Computed values

| Formula | Case | Method | Remark | Result |
|---|---|---|---|---|
| clean niobium (110) surface | ordered monolayer of the phosphonic acid C18H39O3P (R-PO(OH)2 → RPO3H* + ½ H2, R = octadecyl), 5.21 × 10¹⁴ molecules/cm², 2 per cell | rev-vdW-DF2 | not checked against measurements | reaction energy per molecule relative to the uncoated surface and gas-phase molecules (negative = favorable) -4.48 eV; areal reaction energy ΔE/A (uncoated surface and gas as reference, ΔE < 0 favorable) -23.3 eV/nm²; bare-substrate work function 4.68 eV |
| amorphous indium gallium zinc oxide with an atomic ratio of In:Ga:Zn = 3:2:1 | O atom (bonded to 1 Ga and 2 Zn; 3.73 Å from the defect) at interstitial H (charge +1; as a hydroxyl; nearest metals Ga at 2.5 Å, In at 2.6 Å, Ga at 2.6 Å, In at 2.7 Å and In at 2.8 Å) | r2SCAN meta-GGA | not checked against measurements; a learned potential made the glass; without the cell's charged background, about 0.2 eV higher per unit of positive charge; with the core hole its sign may differ | O 1s XPS binding energy shift (initial-state approximation) referenced to the mean of all O sites in the defect-free film -0.21 eV; ΔE$_B$(O 1s, initial state) with respect to the same site in the defect-free cell 0.21 eV |
| reaction Ru(cymene)(chd)* → Ru(cymene)* + chd* on Ru(0001) precovered with 5.7 CO per nm² | 1.59 nm² cell, chd: 1,3-cyclohexadiene, cymene: p-cymene | harmonic transition-state theory on r²SCAN+rVV10//rev-vdW-DF2 | the same calculation in rev-vdW-DF2 missed its lab check on clean surfaces' barriers; the barrier may be too high, as the path starts above the reactants' lowest state; the path may rise further; any barrier to entering the layer is left out; only an estimate, as no saddle converged; may be too fast, as any rise to the separated fragments isn't counted | log10 of the reactive sticking probability at 300 °C, assuming no blocking by the layer 0.0 |
| gallium zinc oxide (amorphous, 1 Ga per 2 Zn) | Zn atom (bonded to 4 O at 1.91 to 2.37 Å), sample 3, generated by quenching, no defect introduced | LAK on r²SCAN geometries | such values missed their lab check; a learned potential made the glass | ⁶⁷Zn quadrupole coupling constant (C_Q) 40.7 MHz |
| cubic ZnS (F-43m) with Al on 3.12% of the Zn sites (8.0×10²⁰ cm⁻³) | periodic array of neutral dopants, at the undoped r2SCAN lattice, no spin-orbit coupling | r2SCAN meta-GGA | not checked against measurements | carrier group velocity at the Fermi surface divided by that of the pristine host band, corrected for the array's zone folding 0.99; fraction of spectral weight remaining in the unfolded band at the Fermi surface (FS) 98 %; Al character of the band at the Fermi surface 2.1 %; contribution of the replaced host atom to the band at the Fermi surface before doping 1.4 % |
| Mo_Zn-doped MgZnO$_2$ (Pmc2_1, 3.12% of Zn sites, 6.6×10^20 cm^-3) | ordered alloy, periodic array of neutral dopants, at the undoped r2SCAN lattice, site symmetry 1, no spin-orbit coupling | LAK on r²SCAN geometries | not checked against measurements; another form is close in energy, and other methods may prefer it | doping-induced valence band edge shift (aligned at the host cores) -0.011 eV; Bloch character retained by the valence band edge 90 %; Mo share of the VB edge 0.0 %; minority-spin VBM minus majority-spin VBM 0.002 eV; E$_C$(doped) − E$_C$(undoped) with the host cores aligned 0.024 eV; spectral weight P$_{Km}$(k) of the conduction band edge state 78 % |
| hydroxylated monoclinic HfO$_2$($\bar{1}$11) with 2.3 terminal and 2.3 bridging OH/nm² | reaction O-H* + CoCp(CO)2 → O-Co(CO)2* + CpH (first ligand exchange), 1.31 nm² surface cell | HSE06-D3(BJ)//r²SCAN+rVV10 | not checked against measurements | adsorption energy before reaction (negative if bound) -1.06 eV; energy change on going from the separated reactants to the separated products 0.60 eV; energy of reaction from isolated reactants to isolated products, at the best site identified 0.19 eV; energy of reaction from isolated reactants to adsorbed products, before any product desorbs -0.12 eV; energy required to desorb the gaseous product 0.71 eV |
| NiSi(010) surface step SiH$_3$N(CH$_3$)$_2$(ad) → SiH$_2$N(CH$_3$)$_2$(ad) + H(ad) (Ni/Si-terminated, cell edges b < a < c) | - | harmonic transition-state theory on rev-vdW-DF2 | this method missed its lab check on barriers | base-10 logarithm of the forward reaction rate constant in s⁻¹ at 200 °C 13.0; base-10 logarithm of the forward reaction rate constant in s⁻¹ at 300 °C 13.1; base-10 logarithm of the forward reaction rate constant in s⁻¹ at 400 °C 13.1; log10 of the backward rate constant in site⁻¹ s⁻¹ at 300 °C and unit coverages 7.0; reactive sticking coefficient at 300 °C (log10) 0.0 |
| amorphous In-Ga-Zn oxide (In:Ga:Zn = 2:1:3) | O atom (bonded to 1 In and 3 Zn; 2.60 Å from the defect) at two interstitial H from a split H2 (charge 0; as one H on metal and a hydroxyl; the metals nearest to either H are Zn at 1.7 Å, Zn at 1.8 Å, Zn at 2.2 Å, In at 2.6 Å and In at 2.8 Å) | r2SCAN meta-GGA | such values missed their lab check; a learned potential made the glass | nuclear quadrupole coupling constant C_Q of ¹⁷O -2.24 MHz; EFG asymmetry parameter η 0.79 |
| decomposition of H$_2$O* to OH* + H* over Ir(111) in the presence of coadsorbed cyclopentadienyl (Cp) at 1.9 nm⁻² | surface cell area 1.61 nm² | rev-vdW-DF2 | the layer has a lower arrangement that the search missed; counts from the reactant's rearranged layer; the top may be too high, as its layer is in a higher form than the reactant's | oxygen-hydrogen distance in the activated complex (bond being broken) 1.43 angstrom; abs(ν$_{imag}$) at the TS, rigid slab 1041 cm^-1; transition-state net Bader charge of the adsorbate -0.24 e; zero-point energy correction to the forward activation energy -0.16 eV |
| α-cristobalite SiO$_2$(101) surface with 4.9 single silanol groups/nm² | reaction O-SiH2I* + OH → O-SiHI* + H2O (hydrogen abstraction by a radical; following O-H* + SiH2I2 → O-SiH2I* + HI; the grafted Si is bonded to one O of the surface), 1.63 nm² supercell | HSE06-D3(BJ)//r²SCAN+rVV10 | not checked against measurements | final-state energy with the by-product desorbed, referenced to the isolated reactants -1.35 eV; energy of reaction ΔE$_r$ at the most favourable site studied (reactants and products both separated) -1.39 eV; E(adsorbed products before desorption) − E(separated reactants) -1.88 eV; ΔE$_{des}$ (gaseous product) 0.53 eV |
| near-interfacial O_i defect in an a-Al$_2$O$_3$/a-In$_3$GaZn$_2$O$_8$ stack | 3.4 Å into the amorphous In3GaZn2O8 from interface 2, bonded to 1 In + 1 O + 1 Zn at charge 0, bonded to 1 In + 2 Zn at charge -2, Fermi level at the VBM of amorphous In3GaZn2O8, against O2 molecules | HSE06 hybrid DFT | one site in one model; the defect moves or rebonds away from this site; not converged with the cell's size; its depth differs with its charge; not checked against measurements | formation energy, charge state -2 3.38 eV |
| amorphous Ta$_3$N$_5$ network | reaction Ta-N + H2S → Ta-SH + H-N of one molecule with one Ta-N bond, lowest located in a site search for this bond type | PBE0-D3(BJ) on r²SCAN+rVV10 geometries | the same calculation in r2SCAN+rVV10 missed its lab check on reaction energies; a learned potential made the glass; the search is unsure in glasses with a metal; the attacked bond doesn't fully break | net reaction energy E$_{rxn}$ (reference: molecule in vacuum and empty glass matrix, negative values favorable) -0.75 eV |
| 4H-SiC | ($\mathrm{N_{C}}$ + $\mathrm{C_{Si}}$) complex, 4H structure, net charge 0, Cs-symmetric geometry | RPBE at r²SCAN's lattice | - | average distance between the defect C atom and 3 neighboring C atoms 1.563 angstrom; mean separation of the defect's nitrogen atom from 3 neighbouring silicon atoms 1.778 angstrom |
| aqueous conversion of [Sn(C2H3O2)(OH)(H2O)2] (seesaw, singlet, ligand bound by 1 carboxyl O) to [Sn(C2H3O2)(OH)(H2O)] (seesaw, singlet, ligand bound by 2 carboxyl O) | balanced by liquid water; ligand, in any protonation state: acetate | ωB97M-V/SMD//B3LYP-D4 with 12 explicit outer waters and a learned potential's vibrations | not checked against measurements; unsure by about 10 kJ/mol | standard-state Gibbs free energy change (25 °C) 11.0 kJ mol⁻¹ |
| amorphous indium gallium zinc oxide with an atomic ratio of In:Ga:Zn = 1:1:2 | mean spectrum of 8 random O atoms, undefected host, quenched structure no. 8, broadening width 1 eV, energies corrected to reproduce the experimental peak in ZnO | r²SCAN with half a core hole | not checked against measurements; a learned potential made the glass | O K-edge XANES peak height (absolute cross section, peak 1 of 2) 0.85 Mb; O K-edge XANES peak height (absolute cross section, 2nd of 2 peaks) 0.98 Mb |